| Crystal | System | Method | Remark | Ga 2p3/2 BE (vs. E_vac of the adsorbate-free surface, one-point calibration to experiment) [eV] |
|---|---|---|---|---|
| (010)-oriented β-Ga2O3 with a hydroxylated surface (terminal OH: 5.8 × 10¹⁴ cm⁻², bridging OH: 5.8 × 10¹⁴ cm⁻²) | surface Ga atom (bonded to 5 O, and to N of the adsorbate; 1.7 Å below the adsorbate-free surface's top heavy atom) beside the adsorbed product of the step O-H* + Ti(NMe2)4 → O-Ti(NMe2)3* + HNMe2, coverage 0.73 per nm² | r2SCAN ΔSCF on r2SCAN+rVV10 geometries | its lab check passed, but had no case like this; its calibration, in a metal, may not carry over; the product may have lower forms | 1122.10 |
| OH/H2O-terminated GaN(0001) (3:1, one adsorbate on each top Ga atom) | surface Ga atom (bonded to 3 N, and to Cl of the adsorbate; 1.9 Å below the adsorbate-free surface's top heavy atom) beside reacted SiMe3Cl (split into C3H10OSi (with OH from the slab, with no bond to the surface) and Cl (on Ga)), coverage 0.95 per nm² | r2SCAN ΔSCF on r2SCAN+rVV10 geometries | its lab check passed, but had no case like this; the slab has an unscreened polarization field; the surface is metastable, as it has a lower form; the slab's own field lowers the top's lines by roughly 0.2 eV against the substrate's; its calibration, in a metal, may not carry over; other products may be lower | 1122.35 |